Computed values

We ran CCSD(T)-corrected RPA+rSE//r2SCAN+rVV10 on AlMe3 adsorbed on amorphous SiO2 with 4.1 Si-CH3 per nm² (coverage 0.69 per nm², intact) (remark: not checked against measurements; one small patch, and a learned potential made the glass; counts from the monomer, though the vapour can be largely dimers; at best metastable, as a reacted form is lower in r2SCAN+rVV10) and found that its energy of adsorption, negative when adsorption is favorable is -0.74 eV.
When Hf(NEt2)4 adsorbed on Si(100)-(2×1), with one OH and one H on each dimer, and every OH on the same side of the row (coverage 0.42 per nm², intact) is calculated with rev-vdW-DF2//r2SCAN+rVV10 (remark: not checked against measurements; at best metastable, as a reacted form is lower in r2SCAN+rVV10), the energy of adsorption, negative when adsorption is favorable is -0.96 eV.